r2SCAN meta-GGA gives La2CCl (R-3m) a plasma frequency ωp of 3.50 eV, a root-mean-square Fermi velocity of 5.17 ×10⁵ m/s, a product of resistivity and mean free path of 21.6 ×10⁻¹⁶ Ω m², a lowest free-carrier plasma energy of 1.77 eV, a highest plasma frequency ωp in any direction of 4.09 eV and a resistivity scaling figure of merit ρλ for the best axis of 15.9 ×10⁻¹⁶ Ω m².

r2SCAN meta-GGA gives ZrTa2Mo (Immm) an average partial charge on zirconium by Bader partitioning of 1.13 e, an average partial charge on tantalum by Bader partitioning of -0.10 e and an average partial charge on molybdenum by Bader partitioning of -0.94 e.

r²SCAN+rVV10 gives La5GeBi2 (Pbam) an average Bader volume per La atom of 28.1 Å³, an average Bader volume per Ge atom of 36.6 Å³ and an average Bader volume per Bi atom of 43.7 Å³.

r2SCAN meta-GGA predicts that Ag2HgSiSe2S2 (C2) has a bulk modulus divided by modulus of rigidity of 3.44, a longitudinal sound velocity of 3.42 km s⁻¹, a shear-wave speed cs of 1.56 km s⁻¹, an average sound velocity of 1.76 km s⁻¹, a θ_Debye of 182 K and a minimum lattice contribution to the thermal conductivity of 0.44 W m-1 K-1.

r²SCAN shifted to the HSE06 gap predicts that Na3Sc2TcO6 (C2/m) has a long-wavelength limit of the optical refractive index n∞ of 1.99, an ion-clamped dielectric constant of 3.97, a refractive index n (λ = 589 nm) of 2.06, an optical birefringence (λ → ∞) of 0.221, an optical anisotropy Δn (589 nm) of 0.272 and an E_onset (direct absorption, α = 1/μm) of 3.40 eV.

r2SCAN meta-GGA gives Sc6P2Te3S (C2/m) a mean ε2 over 800–2500 nm (interband only, no Drude term) of 9.6.

r2SCAN meta-GGA gives Nd3Ni6Si2 (Im-3m) an E_f of -0.5 eV/atom.

r2SCAN meta-GGA gives Pd7AgGa2 (I4/mmm) a Vzz(Ag) of 0.57 ×10²¹ V/m², an asymmetry parameter of the electric field gradient at Ag of 0.00, a Vzz(Ga) of -0.15 ×10²¹ V/m², an asymmetry parameter of the electric field gradient at Ga of 0.00, an abs(CQ) for Ga of 0.618 MHz and a highest NQR transition frequency for Ga of 0.309 MHz.

HSE06 hybrid DFT gives CoPaTe2 (R3m) a computed Eg^dir of 1.18 eV.

HSE06 hybrid DFT gives RbK2VBr6 (R3) a largest absolute integrated magnetization in any V atomic sphere of 1.85 μB.

r2SCAN meta-GGA gives Ba3LaIr2O9 (P63/mmc) an absolute local spin moment on Ir including SOC of 0.17 μB and a net μ_spin (SOC) of 0.88 μB per formula unit.

r2SCAN meta-GGA predicts that full-Heusler MnCo2As has an average partial charge on manganese by Bader partitioning of 0.64 e, an average partial charge on cobalt by Bader partitioning of -0.08 e and an average partial charge on arsenic by Bader partitioning of -0.47 e.

r²SCAN+rVV10 predicts that La5Si5I3 (C2/m) has a La-5d N(EF) per eV per La atom of 0.53, a La-4f N(EF) per eV per La atom of 0.090, a Si-3p N(EF) per eV per Si atom of 0.18 and an I-5p N(EF) per eV per I atom of 0.033.

r2SCAN meta-GGA predicts that Li3Hg (Fm-3m) has a Fermi-level DOS including spin-orbit effects of 0.40 per eV per atom.

r²SCAN+U+rVV10 predicts that RbYFeBr6 (C2) has a computed Eg^dir of 3.18 eV.

r2SCAN meta-GGA gives Ba6Zn2N (P21/c) an E_f of -0.3 eV/atom.

HSE06 hybrid DFT predicts that BiNi2InO6 (R3) has a computed bandgap energy of 1.5 eV.

r2SCAN meta-GGA predicts that Hf4IrPt3 (Pmm2) has a nearest-neighbour Hf–Ir distance of 2.66 Å and a nearest-neighbour Hf–Pt distance of 2.71 Å.

r2SCAN meta-GGA gives TlRa2Ca3Cu4O11 (Pmm2) a cell volume per atom of 14 Å3/atom.

r2SCAN meta-GGA gives V2MnB2 (Immm) a bulk modulus of 218 GPa.

HSE06 hybrid DFT predicts that NiPO4 (P21/c) has a computed bandgap energy of 3.0 eV.

r2SCAN meta-GGA gives Lu2TlC (P63/mmc) an average partial charge on lutetium by Bader partitioning of 1.67 e, an average partial charge on thallium by Bader partitioning of -1.06 e and an average partial charge on carbon by Bader partitioning of -2.29 e.

HSE06 + SOC gives Cu2ZnSnSe4 (I-42m) a CBM effective mass of 0.10 mₑ.

r²SCAN+U predicts that CsV2WO8 (P-3m1) has a Vzz(Cs) of 1.05 ×10²¹ V/m², an asymmetry parameter of the electric field gradient at Cs of 0.00, an abs(CQ) for Cs of 0.087 MHz, a highest NQR transition frequency for Cs of 0.019 MHz, a Vzz(V) of -1.85 ×10²¹ V/m² and an asymmetry parameter of the electric field gradient at V of 0.00.